Simulation summary

1. Bi$_{12}$SnO$_{20}$ (I23, No. 197), Al-on-Bi substitution: the study of a defect (r2SCAN, along one configuration coordinate) full width at half height of the defect luminescence band at 300 K 0.59 eV, HR factor of the defect 30.5
2. monoclinic magnesium metavanadate (MgV2O6) (C2/m), Cu_Mg defect: the study of a defect (r2SCAN, along one configuration coordinate) full width at half height of the defect luminescence band at 300 K 0.45 eV, HR factor of the defect 9.1
3. Zn2SiO4 (R-3), Al on Si's site: the study of a defect (r2SCAN, along one configuration coordinate) full width at half height of the defect luminescence band at 300 K 0.66 eV, HR factor of the defect 16.6
4. tetragonal barium peroxide, Rb_Ba defect: the study of a defect (r2SCAN, along one configuration coordinate) full width at half height of the defect luminescence band at 300 K 0.81 eV, HR factor of the defect 14.0
5. monoclinic zirconia (P2_1/c), Sc_Zr defect: the study of a defect (r2SCAN, along one configuration coordinate) full width at half height of the defect luminescence band at 300 K 0.63 eV, HR factor of the defect 19.3
6. orthorhombic silica (SiO2) (Ibam), Si-site vanadium: the study of a defect (r2SCAN, along one configuration coordinate) full width at half height of the defect luminescence band at 300 K 0.86 eV, HR factor of the defect 9.2
7. Li8TaNb7O24 (R3), Y on Ta's site: the study of a defect (r2SCAN, along one configuration coordinate) full width at half height of the defect luminescence band at 300 K 0.90 eV, HR factor of the defect 124.7
8. tetragonal Ga1 N4 P1 Zn2 (I-4), Cr_Ga defect: the study of a defect (r2SCAN, along one configuration coordinate) full width at half height of the defect luminescence band at 300 K 0.56 eV, HR factor of the defect 7.6
9. orthorhombic O7 Se1 Te2 (Pmn2_1), Sc_Te defect: the study of a defect (r2SCAN+rVV10, along one configuration coordinate) full width at half height of the defect luminescence band at 300 K 0.67 eV, HR factor of the defect 17.5
10. Ruddlesden–Popper Sr4Ti3O10, Sc_Ti defect: the study of a defect (r2SCAN, along one configuration coordinate) full width at half height of the defect luminescence band at 300 K 0.66 eV, HR factor of the defect 17.7
11. cubic Hg1 Mg3 Te4 (P-43m), Ag_Mg defect: the study of a defect (r2SCAN+rVV10, along one configuration coordinate) full width at half height of the defect luminescence band at 300 K 0.24 eV, HR factor of the defect 10.7
12. orthorhombic Cu3 P1 S2 Se2 (Pmn2_1), In_P defect: the study of a defect (r2SCAN, along one configuration coordinate) full width at half height of the defect luminescence band at 300 K 0.10 eV